Calculated properties

We ran r2SCAN on Cd migration by the interstitial mechanism in Ti2N (P42/mnm) and found that its magnetic moment of Cd at the transition state is 0 μB, its relaxation volume at the saddle point is 17.4 Å³, its minimum Cd-Ti distance at the transition state is 2.35 Å and its minimum Cd-N distance at the transition state is 2.55 Å.
We ran r2SCAN on Cd replacing Ti at the I$_{2}$ fault, (0001) plane, in Ti (No. 194) (remark: this method probably overstates the magnetism) and found that its magnetic moment of Cd at the site nearest the fault plane is 0.00 μB.